Calculated properties

cubic intermetallic TaPtAl [F-43m, No. 216] by MS2 → hole mass (harmonic mean over directions) 0.207 m_e
rhombohedral dithallium oxide (Tl2O) [R-3m, No. 166] by LDA (remark: doubtful: the gap is so narrow that the bands may be inverted) → hole mass (harmonic mean over directions) 0.102 m_e
orthorhombic HgZn2S3 (mercury zinc sulfide) [Fdd2, No. 43] by r2SCAN → hole mass (harmonic mean over directions) 0.354 m_e
rhombohedral NaAlSnPbO6 [R3, No. 146] by LDA (remark: doubtful) → hole mass (harmonic mean over directions) 2.924 m_e
monoclinic NaSbSe2 [C2/m, No. 12] by PBEsol+D3 (remark: doubtful) → hole mass (harmonic mean over directions) 0.654 m_e
orthorhombic SrSnS2 (strontium tin sulfide) [Pmn21, No. 31] by r2SCAN → hole mass (harmonic mean over directions) 0.167 m_e
monoclinic WSTe [Pm, No. 6], nanosheet, 2 layers thick by sX-LDA (remark: doubtful) → hole mass (harmonic mean over directions) 1.260 m_e
monoclinic Bi2Sb4SeTe8 [Cm, No. 8], nanosheet, 2 layers thick by rev-vdW-DF2 → hole mass (harmonic mean over directions) 0.225 m_e